Simulation summary

Sn2GeSiO8 [Pmmm] by PBE → density 6.035 g/cm³, mean distance to the nearest neighbour 1.902 Å, lattice constant a 3.035 Å, lattice constant b 6.424 Å, lattice constant c 6.579 Å, mean distance from Ge to its 6 nearest neighbours 1.918 Å
HfZr2Si3O12 [P2] by PBEsol → density 3.759 g/cm³, mean distance to the nearest neighbour 1.715 Å, lattice constant a 5.867 Å, lattice constant b 5.596 Å, lattice constant c 8.723 Å, β of the conventional cell 100.7 °
Nb₂Se₈I [I422, #97] by PBEsol → density 5.529 g/cm³, mean distance to the nearest neighbour 2.517 Å, lattice constant a 9.432 Å, lattice constant c 12.76 Å, mean distance from Nb to its 8 nearest neighbours 2.648 Å [experiment: a = 9.515, c = 12.8 Å ((TaSe4)2I type, single crystal, X-ray diffraction)]
Ca3MgOF6 [Pmn21] by PBEsol → density 3.111 g/cm³, mean distance to the nearest neighbour 2.131 Å, lattice constant a 7.559 Å, lattice constant b 5.295 Å, lattice constant c 7.322 Å, mean distance from Mg to its 7 nearest neighbours 2.229 Å
RuIr [P4/mmm, #123] by PBE → density 17.23 g/cm³, mean distance to the nearest neighbour 2.712 Å, mean distance from Ir to its 12 nearest neighbours 2.714 Å, mean distance from Ru to its 12 nearest neighbours 2.714 Å
zinc-blende GaAs by PBE → density 5.068 g/cm³, mean distance to the nearest neighbour 2.488 Å, mean distance from Ga to its 4 nearest neighbours 2.488 Å [experiment: density = 5.3 g/cm³ (298 K)]
GeHfN₂O [Cm, #8] by PBEsol → density 6.340 g/cm³, mean distance to the nearest neighbour 1.846 Å, lattice constant a 5.606 Å, lattice constant b 10.23 Å, lattice constant c 5.462 Å, β of the conventional cell 99.14 °
KNa₂Au₃Sb₂ [R3m, #160] by PBE → density 6.611 g/cm³, mean distance to the nearest neighbour 2.964 Å, lattice constant a 6.045 Å, lattice constant c 21.90 Å, mean distance from K to its 14 nearest neighbours 3.703 Å, mean distance from Na to its 14 nearest neighbours 3.657 Å
Zr₂Nb₃SiCN₃ [Cm, #8] by PBEsol → density 7.035 g/cm³, mean distance to the nearest neighbour 2.171 Å, lattice constant a 10.67 Å, lattice constant b 3.149 Å, lattice constant c 8.717 Å, β of the conventional cell 118.9 °
Hf2Nb4B2C3 [C2] by PBE → density 9.053 g/cm³, mean distance to the nearest neighbour 2.209 Å, lattice constant a 5.660 Å, lattice constant b 9.669 Å, lattice constant c 5.605 Å, β of the conventional cell 109.9 °
ordered Sn₀.₁₂₅Si₀.₈₇₅ [P4̄3m, #215] by PBE → density 2.963 g/cm³, mean distance to the nearest neighbour 2.413 Å, lattice constant a 5.612 Å, mean distance from Si to its 4 nearest neighbours 2.415 Å, mean distance from Sn to its 4 nearest neighbours 2.546 Å
NbMo₃Se₈ [Pmm2, #25] by r2SCAN+D3(BJ) → density 6.745 g/cm³, mean distance to the nearest neighbour 2.536 Å, lattice constant a 3.343 Å, lattice constant b 12.87 Å, lattice constant c 5.794 Å, mean distance from Mo to its 6 nearest neighbours 2.534 Å